- ordered Hg0.5Zn0.5Se (Pna2_1): MACE-MPA-0 (machine-learned potential) lowest optical phonon at the zone centre (negative if imaginary) 27.00 cm⁻¹
- SnCoMn2 (F-43m), (110) facet, thickness t = 6.3 Å: PBEsol calculated band gap 0.00 eV